Calculated properties

monoclinic ordered Mg<sub>0.5</sub>Hg<sub>0.5</sub>Se<sub>0.75</sub>Te<sub>0.25</sub> (Cm) by PBEsol+D3(BJ) (remark: doubtful: the gap is so narrow that the bands may be inverted) => CBM effective mass 0.07 m_e
Ga2Al2Sb3As (Cm) by PBE (remark: doubtful: the gap is so narrow that the bands may be inverted) => CBM effective mass 0.04 m_e
trigonal Cd<sub>5</sub>ZnS<sub>3</sub>Se<sub>3</sub> (P3m1) by revPBE => CBM effective mass 0.10 m_e
cubic perovskite CaHfO<sub>3</sub> by rSCAN => CBM effective mass 0.52 m_e
Ge4SSe2Te (Pm), +1% biaxial strain in the (001) plane by rev-vdW-DF2 => CBM effective mass 0.23 m_e
orthorhombic Hf<sub>2</sub>N<sub>2</sub>O (Cmc2<sub>1</sub>) by PBEsol => CBM effective mass 0.83 m_e
hexagonal Ag<sub>3</sub>ClBr<sub>2</sub> (P-6m2) by PBEsol => CBM effective mass 0.18 m_e
cubic ordered Ba<sub>0.5</sub>Ca<sub>0.5</sub>Zr<sub>0.5</sub>Ti<sub>0.5</sub>O<sub>3</sub> (F-43m) by PBEsol => CBM effective mass 0.57 m_e
triclinic Zn<sub>4</sub>HfGeSi<sub>2</sub>N<sub>8</sub> (P1) by PW91 => CBM effective mass 0.30 m_e
tetragonal Zn<sub>3</sub>S<sub>2</sub>Te (I-4m2) by r2SCAN+D3(BJ) => CBM effective mass 0.17 m_e
orthorhombic SiS<sub>2</sub>, at 4 GPa by PBE+D3(BJ) => CBM effective mass 0.61 m_e
ScAlSi2O7 (C2) by PBEsol => CBM effective mass 1.50 m_e